First-principles data

LDA gives TiMoS2Te2 [P-6m2] (on the lattice of ZrMoS2Te2) a density of states N(E) averaged over approximately E$_F$ ± 0.2 eV of 0.696 states/eV per atom and a maximum local spin moment of 0.000 Bohr magnetons.
WC gives ordered W$_{0.25}$Mo$_{0.75}$ [P2/m, no. 10] (uniaxial [001] strain of -0.75%) a density of states N(E) averaged over approximately E$_F$ ± 0.2 eV of 0.592 states/eV per atom and an avg. Fermi velocity v$_F$ of 7.062 10⁵ m/s.
PBEsol+SOC gives AuFe$_2$MoN [P4/mmm, no. 123] a density of states N(E) averaged over approximately E$_F$ ± 0.2 eV of 0.950 states/eV per atom, a maximum local spin moment of 2.382 Bohr magnetons and a maximum absolute m$_{orb}$ over all atomic sites of 0.078 Bohr magnetons.
PBEsol gives S$_4$Sc$_3$ [C2/m, no. 12] ((010) in-plane biaxial strain of -1.5%) a density of states N(E) averaged over approximately E$_F$ ± 0.2 eV of 0.274 states/eV per atom, an E(ε) − E(0) of 4.565 meV atom⁻¹ and a mean in-plane stress σ$_∥$ (positive = tensile) of -2.444 GPa.
r2SCAN+SOC predicts that In$_6$SiSr$_2$ [P-3m1, no. 164] has a density of states N(E) averaged over approximately E$_F$ ± 0.2 eV of 0.415 states/eV per atom.
HSE06 gives ordered Ge$_{0.5}$Si$_{3.5}$C [Imm2, no. 44] (P = 1.5 GPa) a density of states N(E) averaged over approximately E$_F$ ± 0.2 eV of 0.044 states/eV per atom.
WC predicts that ScS4 [P4/mcc] (remark: doubtful) has a density of states N(E) averaged over approximately E$_F$ ± 0.2 eV of 0.281 states/eV per atom.
PBEsol gives CFeGaSc$_2$ [P4/mmm, no. 123] a density of states N(E) averaged over approximately E$_F$ ± 0.2 eV of 0.624 states/eV per atom.
N12 predicts that Cu$_5$V [Cmmm, no. 65] (at the lattice parameters of VNi$_5$) has a density of states N(E) averaged over approximately E$_F$ ± 0.2 eV of 0.765 states/eV per atom, a degree of spin polarisation around E$_F$ of 15.46 % and a maximum local spin moment of 1.374 Bohr magnetons.
HISS predicts that Ni$_3$Si [Fm-3m, no. 225] (at the lattice parameters of Mn$_3$Si) has a density of states N(E) averaged over approximately E$_F$ ± 0.2 eV of 0.518 states/eV per atom, a degree of spin polarisation around E$_F$ of -40.48 % and a maximum local spin moment of 1.096 Bohr magnetons.
rVV10 gives Pt3Mn4Cu [I4/mmm] (at 15 GPa) a density of states N(E) averaged over approximately E$_F$ ± 0.2 eV of 1.121 states/eV per atom, a degree of spin polarisation around E$_F$ of 25.67 % and a maximum local spin moment of 2.303 Bohr magnetons.
optPBE-vdW gives AlIn$_3$N$_3$Sb [Pm, no. 6] (at the lattice parameters of Ga$_3$AlN$_3$Sb) a density of states N(E) averaged over approximately E$_F$ ± 0.2 eV of 0.226 states/eV per atom.
HSE06 gives ordered Al$_{0.5}$Ga$_{0.5}$B$_2$ [Immm, no. 71] a density of states N(E) averaged over approximately E$_F$ ± 0.2 eV of 0.117 states/eV per atom.
WC gives IrSc$_2$Zn [Fm-3m, no. 225] a density of states N(E) averaged over approximately E$_F$ ± 0.2 eV of 0.546 states/eV per atom and an avg. Fermi velocity v$_F$ of 5.240 10⁵ m/s.
vdW-DF-C09 predicts that C$_5$Nb$_2$Ta$_2$V [R3m, no. 160] ((0001) in-plane biaxial strain of +0.75%) has a density of states N(E) averaged over approximately E$_F$ ± 0.2 eV of 0.386 states/eV per atom.
LDA gives BaInSn$_4$ [Immm, no. 71] a density of states N(E) averaged over approximately E$_F$ ± 0.2 eV of 0.390 states/eV per atom.
WC predicts that CuZr [Pm-3m, no. 221] (uniaxial [111] strain of +1.5%) has a density of states N(E) averaged over approximately E$_F$ ± 0.2 eV of 1.355 states/eV per atom, an avg. Fermi velocity v$_F$ of 3.042 10⁵ m/s, an E(ε) − E(0) of 1.667 meV atom⁻¹ and a uniaxial stress (+ tensile, − compressive) of 1.950 GPa.
PBEsol gives Mg2Co2Pb [P4/mbm] a density of states N(E) averaged over approximately E$_F$ ± 0.2 eV of 0.742 states/eV per atom, a degree of spin polarisation around E$_F$ of 8.95 %, a Voigt–Reuss–Hill shear modulus of 32.40 GPa, a Young's modulus (Voigt–Reuss–Hill average) of 86.41 GPa, a single-crystal elastic constant C11 of 143.8 GPa and a single-crystal elastic constant C12 of 95.46 GPa.
AM05 gives N$_2$YZr [P4/mmm, no. 123] a density of states N(E) averaged over approximately E$_F$ ± 0.2 eV of 0.226 states/eV per atom, an avg. Fermi velocity v$_F$ of 8.902 10⁵ m/s, a Voigt–Reuss–Hill shear modulus of 156.4 GPa, a Young's modulus (Voigt–Reuss–Hill average) of 377.5 GPa, a single-crystal elastic constant C11 of 407.9 GPa and a single-crystal elastic constant C12 of 141.7 GPa.
PBEsol+SOC gives GaNiPdRh [F-43m, no. 216] ((001) in-plane biaxial strain of -2%) a density of states N(E) averaged over approximately E$_F$ ± 0.2 eV of 1.144 states/eV per atom, a maximum local spin moment of 0.526 Bohr magnetons and a maximum absolute m$_{orb}$ over all atomic sites of 0.075 Bohr magnetons.
TASK gives Al$_2$AsB$_3$N$_4$ [Imm2, no. 44] a density of states N(E) averaged over approximately E$_F$ ± 0.2 eV of 0.083 states/eV per atom.
PBEsol predicts that Ta$_5$Zr$_2$ [I4/mmm, no. 139] (at the lattice parameters of Ti$_2$Ta$_5$) has a density of states N(E) averaged over approximately E$_F$ ± 0.2 eV of 1.406 states/eV per atom.
HSE12s predicts that CrMo$_2$N$_4$Ru [P-3m1, no. 164] has a density of states N(E) averaged over approximately E$_F$ ± 0.2 eV of 0.405 states/eV per atom.
LDA gives CoFeMn$_2$Ni$_2$ [P3m1, no. 156] a density of states N(E) averaged over approximately E$_F$ ± 0.2 eV of 1.369 states/eV per atom, a degree of spin polarisation around E$_F$ of -35.19 % and a maximum local spin moment of 3.241 Bohr magnetons.